First-principles data

| Compound | Theory | Theoretical smallest direct gap [eV] |
|---|---|---|
| hexagonal Ge2Bi2Te5 | GW (G0W0@PBEsol) | 0.881 |